Simulation summary

[scalar-relativistic ωB97M-V] neutral Ca atom interacting with a neutral Pb atom in vacuum, lowest electronic state found, head-on collision, by centre-of-mass energy (remark: not checked against measurements): r_min at 300 eV = 0.895 angstrom, r_min at 1000 eV = 0.646 angstrom, r_min at 3000 eV = 0.4542 angstrom
[scalar-relativistic LDA] an isolated pair of neutral Na and Mn atoms, lowest electronic state found, spin-unrestricted (remark: unlike r2SCAN's): number of unpaired electrons (n_α − n_β) at r = 0.3 Å = 0.00, number of unpaired electrons (n_α − n_β) at r = 1.2 Å = 2, number of unpaired electrons (n_α − n_β) at r = 1.3 Å = 2, number of unpaired electrons (n_α − n_β) at r = 2.6 Å = 4
[r2SCAN meta-GGA] Sr- and W-codoped o-ZrO2 (Pca2₁), Sr at 3.12% and W at 3.12% of the cation sublattice, stress-free, one quasi-random Zr30SrWO64 cell (remark: not checked against measurements): a-axis length = 5.303 angstrom, b-axis lattice constant = 5.086 angstrom, lattice constant c = 5.114 angstrom
[r2SCAN meta-GGA] InGaZnO4 (space group R3m) doped with 3.1×10²¹ cm⁻³ Y on 25% of the Zn sites, crystal with Ga and Zn in separate layers, periodic array of neutral dopants, at the undoped r2SCAN lattice, no spin-orbit coupling (remark: the same calculation in HSE06 missed its lab check): m*_opt (electrons) = 0.658 mₑ, bare plasma frequency ω_p = 2.54 eV
[PBEsol + Boltzmann transport] Ru/CoSi2(111), Si-terminated, CaF2-type substrate, one adsorbed Ru atom per cell, cut with its top layer 0.77 Å above the next (Co) layer, 147 Å² surface cell (remark: the same calculation in r2SCAN missed its lab check on pure metals): complement of the specularity parameter, 1 - p (0 for specular scattering) = 0.707, resistivity size-effect coefficient per surface, Δρ × t, thick-film limit = 13.14 μΩ cm nm, diffuse scattering cross section per defect = 54.7 Å², excess ρ·t over the clean surface for a normalized defect density of 1 nm⁻² = 10.17 μΩ cm nm
[r2SCAN-D4//PBE0-D3(BJ)] gas-phase reaction Si(NMe2)3(OH) → Si(NMe2)2(OH) + NMe2 (remark: not checked against measurements): DH_298 (bond dissociation enthalpy) = 377.0 kJ/mol
[transition-state theory on r2SCAN+rVV10] clean Si(001)-2×1, strained by +3.0% in its plane, reaction GeH4(g) → GeH3* + H* (dissociative adsorption) at the two atoms of one dimer (bare Si and bare Si), 2.51 nm² cell (remark: this method missed its lab check on barriers): log10[k(800 °C)/s⁻¹], starting from the adsorbed state = 11.0, log10[k(1000 °C)/s⁻¹], starting from the adsorbed state = 11.2
[r2SCAN+rVV10] GaN(0001) with three NH2 and one NH3 per four surface Ga atoms (one adsorbate on each), band of the torsion of NH3 bonded to Ga (one mode per cell), 1.0 nm² cell (remark: the slab has an unscreened polarization field): share of the assigned vibration in the band = 64 %
[transition-state theory on optB88-vdW//r2SCAN+rVV10] pristine W(110), reaction [S]* + HfCp2Cl2 → Cl* + [S]Hf(C5H5)2Cl* (HfCp2Cl2 = dichlorobis(cyclopentadienyl)hafnium) at a full inhibitor layer of butanethiol (bound by BuSH → C4H9* + S* + ½ H2; 2.7 per nm²), 1.48 nm² cell, gas at 10 Pa (remark: not checked against measurements; from a constrained structure, not a true saddle; the product can fall back, so it assumes a further step that takes 1 s; the separated products may be too high; with estimated vibrations): log10(net TOF / s⁻¹) at 150 °C, without competing reactions = -12.1, log10(net TOF / s⁻¹) at 250 °C, without competing reactions = -12.6, log10(net TOF / s⁻¹) at 350 °C, without competing reactions = -13.0
[ωB97X-D3(BJ)] gaseous BHI2⁺, doublet, rearranged, cation of: diiodoborane: B Hirshfeld charge = 0.16 e, H Hirshfeld charge = 0.01 e, Hirshfeld charge per I atom = 0.41 e, Hirshfeld spin population on the B atom = 0.01, Hirshfeld spin population on the H atom = 0.00, unpaired spin population on each iodine from Hirshfeld analysis = 0.49
[PBE0-D3(BJ)//ωB97X-D3(BJ)] gas-phase dissociative ionization e⁻ + ZnMe(NCO) → Zn(NCO)⁺ + CH3 + 2 e⁻ (remark: not checked against measurements): thermodynamic energy threshold E_thr at 0 K = 12.16 eV
[r2SCAN+rVV10] a rearranged form of hydroxylated hexagonal La2O3(0001), with OH, after replacing 10.0 OH per nm² by F, 1.20 nm² cell (remark: a rebuilt layer, which a real surface needn't reach): Bader charge state (average net charge) of newly added F attached to 3 La = -0.82 e, r(F-La), average bond length for added F atoms bonded to 3 La = 2.518 angstrom